Calculations on tetragonal Fe3N2 (space group I4/mmm, No. 139) (ferromagnetic) with r²SCAN yield a cell volume per atom of 9.6 A^3/atom.
Calculations on SrTa2O6 (space group P-31m) (+2.4% biaxial strain in the (10-10) plane) with r²SCAN yield a strain energy per atom of 7.651 meV per atom and a half-trace of the in-plane stress tensor (compression negative) of 3.640 GPa.
With r2SCAN+rVV10, we obtain for trigonal InBi4Se7 (space group P-3m1, No. 164) (-1% equibiaxial strain in (0001)) (remark: doubtful: the average over energy may be far from the value at the Fermi level itself, and can even change the other way) a density of states within about 0.4 eV of the Fermi energy of 0.232 states/eV per atom.
With PBEsol+DMFT, we obtain for monoclinic CoPt2PdGe4 (space group Pm, No. 6) a largest long-lived d-shell local moment in the paramagnetic state of 0.178 μB, a largest instantaneous d-shell magnetic moment of 1.377 μB and a m*/m_band of 1.192.
Calculations on GeBi2Te4 (space group I-4m2) with PBEsol yield a lowest optical-branch frequency at the BZ center (negative for an imaginary mode) of -73.74 cm^-1.
Calculations on rhombohedral Sc6Zn7 (space group R-3m, No. 166) with PBEsol yield a lowest optical-branch frequency at the BZ center (negative for an imaginary mode) of 71.53 cm^-1.
Calculations on Sn2Ge5Se3Te4 (space group Cm) (+3% biaxial strain in the (100) plane) with r²SCAN yield an a-axis length of 42.18 angstrom, a b-axis lattice constant of 4.268 angstrom, a c of 4.669 angstrom, a volumetric mass density of 5.326 g/cc, an avg. NN distance rNN of 2.725 angstrom and a shortest center-to-vertex distance in the Ge coordination polyhedron of 2.579 angstrom.
With SOGGA11, we obtain for rhombohedral ordered HgSe0.8Te0.2 (space group R3m, No. 160) (-1.5% equibiaxial strain in (0001)) a strain energy per atom of 3.587 meV per atom and a half-trace of the in-plane stress tensor (compression negative) of -1.036 GPa.